## monoclinic HgBr$_3$ (mercury bromide) (C2)
LDA results
remark: doubtful: it includes the strain energy of another functional's geometry
formation energy from the elements: -0.62 eV per atom

## orthorhombic ScTaRu intermetallic (Pmmm), at the lattice parameters of HfScRu
r2SCAN-L results
electronic DOS in a window of about ±0.4 eV centered on the Fermi energy: 0.798 states/eV per atom

## orthorhombic CaPb$_2$Hf$_3$O$_9$ (calcium lead hafnium oxide) (Cmmm), at a pressure of 3 GPa
PBEsol results
volume: 13.5 Å^3/atom

## orthorhombic Al$_2$In$_2$SbTe$_3$ (Imm2)
LDA results
remark: doubtful: it includes the strain energy of another functional's geometry
formation energy from the elements: -0.23 eV per atom

## tetragonal Mn$_4$Fe$_2$PbSn intermetallic (P$\bar{4}$m2)
SevenNet-l3i5 (machine-learned potential) results
remark: not the ground state; doubtful: it relaxed to a cell whose proportions differ from the given one's by over 8%
lowest zone-center optical phonon frequency (negative if imaginary): 78.46 cm-1

## tetragonal Au$_5$Al$_3$ intermetallic (P4/mmm)
HSE06 results
calculated energy band gap: 0.00 eV

## tetragonal MgLaIrGe$_2$ (magnesium lanthanum iridium germanide) (I$\bar{4}$m2), +1.2% uniaxial strain parallel to [001]
PBEsol results
volume: 19.3 Å^3/atom

## InB3SbAs3 (P1)
r²SCAN results
volume: 18.1 Å^3/atom

## C3H9ClSi (P21/m), at 2 GPa
r2SCAN+D3(BJ) results
conduction-band effective mass: 1.08 m₀

## triclinic Sc$_4$AsTeSe$_3$ (P$\bar{1}$), ordered P$\bar{1}$ structure with 44% unlike-atom pairs
r2SCAN+SOC results
remark: doubtful: it includes the strain energy of another functional's geometry
E − E(Cm ordering): -8.465 meV/atom

## Mg5Zn3S8 (Pm)
PBEsol results
formation energy from the elements: -1.18 eV per atom

## rhombohedral Ta$_3$Nb$_4$ intermetallic (R3m)
r²SCAN results
formation energy from the elements: 0.00 eV per atom

## WTl2Br6 (Fm-3m, no. 225), -3% isotropic strain within the (111) plane
HSE06 results
remark: doubtful: the cells may be in different spin or electronic states, so their differences needn't come from the stated change
calculated energy band gap: 0.00 eV

## L12 TiPd$_3$ (Pm$\bar{3}$m), -1.2% uniaxial strain parallel to [111]
r²SCAN results
electronic DOS in a window of about ±0.2 eV centered on the Fermi energy: 0.493 states/eV per atom
average v$_F$: 2.294 10⁵ m/s
strain energy E$_s$: 2.097 meV/atom
tension-positive uniaxial stress: -3.693 GPa

## Fr2CuF5 (P4/mmm)
r²SCAN results
volume: 22.4 Å^3/atom

## monoclinic Fe$_9$Ge (iron germanide) (C2/m), +2.4% axial strain along [001] at fixed cross-section
PBEsol results
calculated energy band gap: 0.00 eV

## tetragonal Zr$_4$TaGe$_3$ (zirconium tantalum germanide) (I4/mcm)
r²SCAN results
calculated density: 8.382 g/cc
⟨d$_{NN}$⟩: 2.756 Å
a: 10.62 Å
c: 5.364 Å
average of the 6 shortest interatomic distances from the Ta site: 2.701 Å

## hexagonal TlCuSe (thallium copper selenide) (P6$_3$/mmc)
PET-MAD-S 1.6 (machine-learned potential) results
C44: 14.82 GPa
Poisson's ratio (Voigt–Reuss–Hill average): 0.320
isotropic aggregate V$_P$: 2.987 km/s
transverse wave speed c$_T$ in a polycrystalline solid: 1.538 km/s
θ$_D$ from the mean sound velocity: 178.2 K

## MgLaFe2Sb2 (P-3m1)
r²SCAN results
remark: doubtful
formation energy from the elements: -0.34 eV per atom

## cubic CrIr$_3$ intermetallic (Pm$\bar{3}$m), +0.75% uniaxial strain parallel to [111]
TPSS results
calculated energy band gap: 0.00 eV

## RhAu8 (I4/mmm), +3% uniaxial strain along [001], other dimensions held
r²SCAN results
⟨d$_{NN}$⟩: 2.840 Å
minimum first-shell distance around Rh: 2.850 Å
maximum first-shell Rh–neighbour separation r$_{max}$: 2.921 Å

## hexagonal Mn$_5$Ni intermetallic (P$\bar{6}$2m)
MEAM (force field) results
lowest zone-center optical phonon frequency (negative if imaginary): 127.9 cm-1

## Mn5Pt4Au (P4/mmm)
HLE17 results
remark: not the ground state; doubtful
spin polarization near E$_F$: -45.02 %

## C49 HfGe$_2$
rMS-RPBEl results
electronic DOS in a window of about ±0.2 eV centered on the Fermi energy: 0.288 states/eV per atom

## orthorhombic MoPdSi (molybdenum palladium silicide) (Pnma)
MACE-MPA-0 (machine-learned potential) results
remark: doubtful: it relaxed to a cell whose proportions differ from the given one's by over 8%
volume: 13.9 Å^3/atom

## rhombohedral Ag$_3$CuBr$_8$ (silver copper bromide) (R$\bar{3}$m)
PBEsol results
volume: 24.3 Å^3/atom

## columbite-type SnO$_2$, -1.5% biaxial strain parallel to (100)
r²SCAN results
onset energy of strong light absorption (abs. coeff. 10/μm): 4.224 eV
reflectance at 589 nm: 12.19 %
real refractive index (589 nm): 2.073
extinction coefficient κ (λ = 589 nm): 0.002
real refractive index (193 nm): 2.250
extinction coefficient κ (λ = 193 nm): 0.524
measured: unstrained SnO2 (tetragonal, P42/mnm): refractive index = 1.997 (293 K)

## rhombohedral In$_4$AlP$_2$As$_3$ (R3m)
SCAN results
remark: doubtful: it includes the strain energy of another functional's geometry
formation energy from the elements: -0.37 eV per atom

## rhombohedral LiOsI$_6$ (lithium osmium iodide) (R$\bar{3}$m), at a pressure of 1 GPa
MGGAC results
electronic DOS in a window of about ±0.2 eV centered on the Fermi energy: 0.468 states/eV per atom
spin polarization near E$_F$: -87.34 %
largest on-site spin moment: 1.828 μ_B

## monoclinic Li$_2$HgSiS$_3$Se (Cm), ordered Cm structure with 50% unlike-atom pairs
vdW-DF-C09 results
remark: doubtful: it includes the strain energy of another functional's geometry
ΔE relative to the Cm ordered structure (67% unlike pairs): 12.66 meV/atom

## HfTaV2C4 (C2/m)
PBEsol+DMFT results
largest screened d-shell local moment in the paramagnetic phase: 0.188 μ_B
max. instantaneous d moment: 1.746 μ_B
QP mass enhancement: 1.187

## V5RuGe2 (P-4m2)
r²SCAN results
volume: 13.2 Å^3/atom